Calculated properties

r²SCAN predicts that As on Ge's site next to B on Ge's site in diamond-cubic Ge (space group Fd-3m) (at the measured lattice, charge 0) has an average Bader charge of 3 Ge atoms 2.7 Å from the defect center of 0.12 e, an average Bader charge of 3 Ge atoms 3.1 Å from the defect center of 0.10 e, an average Bader charge of 5 Ge atoms 4.1 Å from the defect center of -0.01 e, an average Bader charge of 3 Ge atoms 4.8 Å from the defect center of -0.01 e, an average Bader charge of 3 Ge atoms 5.1 Å from the defect center of 0.00 e and an average Bader charge of 2 Ge atoms 5.6 Å from the defect center of -0.01 e.